Computed values

We ran r2SCAN meta-GGA on WRh4Ir2 [C2/m] and found that its cell volume per atom is 14.1 Å^3/atom.

We ran r2SCAN meta-GGA on Ag1 Cl6 Ir1 Na1 [No. 163] and found that its first-neighbor distance r(Ir–Cl) is 2.34 Å, its first-neighbor distance r(Na–Cl) is 2.70 Å and its first-neighbor distance r(Ag–Cl) is 2.73 Å.

We ran r²SCAN+rVV10 on C10H8N2O2S2Sn [No. 2] and found that its number of electrons in occupied 2p states per N atom is 2.2, its VBM-referenced center of mass of the occupied N 2p partial DOS is -6.77 eV, its number of electrons in occupied 1s states per H atom is 0.6, its VBM-referenced center of mass of the occupied H 1s partial DOS is -6.30 eV, its number of electrons in occupied 5s states per Sn atom is 1.7 and its VBM-referenced center of mass of the occupied Sn 5s partial DOS is -4.30 eV.

When In1 Mg1 Y2 [No. 123] is calculated with r2SCAN meta-GGA, the CIE L* is 78, the redness (a*) is 0.00, the CIELAB b* is 1 and the CIELAB chroma C* is 1.

When Co1 Ni1 Zr3 [No. 12] is calculated with r2SCAN meta-GGA, the interband contribution to ε2 at 3 eV is 16 and the interband contribution to ε2 at 5 eV is 9.5.

When Al1 Co3 Ge3 Ni1 [No. 146] is calculated with r2SCAN meta-GGA, the E_f is -0.19 eV atom⁻¹.

We ran HSE06 hybrid DFT on KCr(CO3)2 [R-3] and found that its calculated smallest valence-to-conduction band separation at the same k-point is 4.81 eV.

We ran r2SCAN meta-GGA on Gd1 Ge2 Ir1 [No. 71] and found that its largest sphere-integrated spin magnetic moment is 7.09 μB.

We ran r2SCAN meta-GGA on Ir3 Ni1 Sb8 [No. 10] and found that its real dielectric function ε1(633 nm) is 12 and its imaginary dielectric function ε2(633 nm) is 16.

We ran r2SCAN meta-GGA on Ta5Sn [Cmmm] and found that its shear modulus G is 74.3 GPa, its modulus of elasticity in tension is 198 GPa, its Poisson ratio (ν) is 0.33, its ρ is 15.4 g/cm³, its incompressibility K is 193 GPa and its universal elastic anisotropy (AU) is 1.0.

When Hg1 S4 Sn1 Sr1 [No. 40] is calculated with r²SCAN+rVV10, the average Bader charge of Sr is 1.59 e, the average Bader charge of Hg is 0.60 e, the average Bader charge of Sn is 1.60 e and the average Bader charge of S is -0.95 e.

We ran r2SCAN meta-GGA on Cu3 F5 O1 [No. 7] and found that its E_hull is 73 meV/atom, its cohesive energy of the solid is 3.65 eV atom⁻¹ and its ρ is 5.14 g/cm³.

We ran r2SCAN meta-GGA on Ir1 Mo5 Nb6 [No. 71] and found that its real dielectric function ε1(633 nm) is -7.0 and its imaginary dielectric function ε2(633 nm) is 31.

When Ba2 Ir1 N2 [No. 139] is calculated with r2SCAN meta-GGA, the free-carrier plasma energy without interband screening is 2.08 eV, the lowest unscreened intraband plasma energy over electric-field directions is 2.01 eV, the solar absorptance of an opaque sample is 74 %, the fraction of daylight transmitted by a 10-nm-thick film is 71 % and the ⟨ε2^inter⟩ (800–2500 nm) is 3.0.

When Cu4 Hf1 Ir1 [No. 216] is calculated with r2SCAN meta-GGA, the number of electrons in occupied 5d states per Hf atom is 3.3, the mean energy of the filled hafnium 5d states measured from the Fermi level is -2.72 eV, the number of electrons in occupied 5d states per Ir atom is 8.2, the mean energy of the filled iridium 5d states measured from the Fermi level is -2.37 eV, the number of electrons in occupied 3d states per Cu atom is 9.7 and the mean energy of the filled copper 3d states measured from the Fermi level is -3.23 eV.

We ran r²SCAN+U on MnTi2O5 [C2/c] and found that its E_hull is 35 meV/atom and its ρ is 4.34 g/cm³.

We ran r²SCAN+rVV10 on Ag1 Cl8 Hg2 Rb3 [No. 164] and found that its calculated lowest direct energy gap with spin–orbit effects is 1.69 eV.

We ran r2SCAN meta-GGA on Sc2CuAs2 [P63/mmc] and found that its shear modulus G is 57.6 GPa, its modulus of elasticity in tension is 145 GPa, its Poisson ratio (ν) is 0.26, its ρ is 5.55 g/cm³, its incompressibility K is 98.3 GPa and its universal elastic anisotropy (AU) is 0.18.

We ran r2SCAN meta-GGA on Cr2 Mo1 V3 [No. 123] and found that its free-carrier plasma energy without interband screening is 5.27 eV, its lowest unscreened intraband plasma energy over electric-field directions is 3.36 eV, its lowest plasmon energy is 11.03 eV, its solar absorptance of an opaque sample is 38 %, its fraction of daylight transmitted by a 10-nm-thick film is 13 % and its spectral width of the hyperbolic regime is 0.00 eV.

When Li1 O8 [No. 10] is calculated with r²SCAN+rVV10, the number of electrons in occupied 2p states per O atom is 3.9 and the mean energy of the filled oxygen 2p states measured from the Fermi level is -5.98 eV.

We ran r²SCAN+rVV10 on Fr1 Li1 Te2 Zn1 [No. 119] and found that its effective mass of conduction electrons within the a–b plane is 0.18 m0 and its electron mass parallel to the c-axis is 0.24 m0.

We ran r2SCAN meta-GGA on Ag1 Co1 Zn2 [No. 123] and found that its spectral width of the hyperbolic regime is 0.00 eV and its ⟨ε2^inter⟩ (800–2500 nm) is 25.

When Mo5 V2 [No. 12] is calculated with r2SCAN meta-GGA, the cell volume per atom is 14.9 Å^3/atom.

We ran r2SCAN meta-GGA on Ag1 Cu1 Mg6 [No. 139] and found that its plasma energy ħω_p is 7.09 eV, its root-mean-square Fermi velocity is 11.4 ×10⁵ m/s, its electrical resistivity times electron MFP is 11.7 ×10⁻¹⁶ Ω m², its minimum plasma energy ħω_p is 6.64 eV, its maximum plasma frequency is 7.30 eV and its ρλ product along the best axis is 11.1 ×10⁻¹⁶ Ω m².